Calculated properties

Task: estimate the SCAN0 result for a neutral In-on-Al antisite (InAl) (site 1 of 2) in indium gallium aluminum antimonide InGa<sub>5</sub>Al<sub>2</sub>Sb<sub>8</sub> (space group P1, triclinic) (32-atom host supercell).
Answer: calculated largest gap near E<sub>F</sub> 1.131 eV and calculated energy gap between occupied and unoccupied states 1.131 eV

Q: What does DFT (r2SCAN) give for the (11-20) Bi<sub>2</sub>SbTe surface (space group R-3m, rhombohedral) (film thickness 6.9 Å)?
A: The DOS within ~0.2 eV of E<sub>F</sub> is 0.509 states/eV per atom.